DFT results

According to SCAN, As1 B1 Ga1 P1 (space group R3m) (remark: doubtful: it includes the strain energy of another functional's geometry) has a formation enthalpy of -0.17 eV/atom.

According to PET-OMat-S+D3(BJ) (machine-learned potential), Sb3 Sc1 Se4 Te2 (space group R3m) has a formation enthalpy of -0.51 eV/atom.

At the LDA level, C1 Fe6 Sn2 Ti3 (space group P-3m1) (remark: doubtful: it includes the strain energy of another functional's geometry) shows a formation enthalpy of -0.11 eV/atom.

At the r²SCAN level, BiP (space group F-43m) shows a formation enthalpy of 0.42 eV/atom.

According to GGA-PBEsol, InGa3B2P6 (space group P3m1) has a formation enthalpy of -0.09 eV/atom.

According to MACE-MPA-0+D3(BJ) (machine-learned potential), La2 O6 Si1 Zn1 (space group P4/mmm) has a formation enthalpy of -2.99 eV/atom.

At the LDA level, B2 CoGa (space group Pm-3m) shows a formation enthalpy of -0.31 eV/atom. Measurements on it find a formation enthalpy of -71 kJ/mol (B2).

According to GGA-PBE, Cd2SSe (space group Cm) (Cm order with 44% unlike pairs) has a formation enthalpy of -0.62 eV/atom.

According to r²SCAN+rVV10, PbSn4Te5 (space group I4/mmm) (remark: doubtful: it includes the strain energy of another functional's geometry) has a formation enthalpy of -0.32 eV/atom.

At the r²SCAN level, Co1 Ru1 (space group Cmcm) (remark: doubtful: it includes the strain energy of another functional's geometry) shows a formation enthalpy of 0.29 eV/atom.

According to WC, Cd1 Mg1 O4 Pb2 (space group Pm) has a formation enthalpy of -1.40 eV/atom.

According to r²SCAN, Al2 Ga1 Lu1 O6 (space group R3) has a formation enthalpy of -3.11 eV/atom.

According to LDA, As1 Br1 Cd2 (space group R3m) has a formation enthalpy of -0.33 eV/atom.

At the GGA-PBE level, Se1 Te1 Zn2 (space group P-4m2) shows a formation enthalpy of -0.58 eV/atom.

According to PBE+U, Li2Mn2Si2O7 (space group Ama2) has a formation enthalpy of -2.71 eV/atom.

At the LDA level, Br1 P1 Zn2 (space group P-6m2) shows a formation enthalpy of -0.17 eV/atom.

At the GGA-PBEsol level, Ge2 Si1 Sn1 (space group R3m) shows a formation enthalpy of 0.08 eV/atom.

According to r²SCAN, HfNiGe2Si2 (space group C2) (remark: doubtful: it includes the strain energy of another functional's geometry) has a formation enthalpy of 0.03 eV/atom.

According to RPBE, Hf1 N2 Nb1 (space group P4/mmm) has a formation enthalpy of -1.36 eV/atom.

According to GGA-PBE, Lu3Ni2Sn2 (space group Pbcm) has a formation enthalpy of -0.60 eV/atom.

At the GGA-PBEsol level, Au2Cu2InAg (space group I4mm) shows a formation enthalpy of 0.00 eV/atom.

According to r²SCAN+rVV10, Al1 As1 Ga1 Sb1 (space group Pmm2) has a formation enthalpy of -0.33 eV/atom.

According to GGA-PBEsol, L12 AgPt3 (space group Pm-3m) has a formation enthalpy of 0.03 eV/atom.

According to r²SCAN+D3(BJ), Mg1 Se2 Sr1 (space group R-3m) (remark: doubtful: it includes the strain energy of another functional's geometry) has a formation enthalpy of -1.89 eV/atom.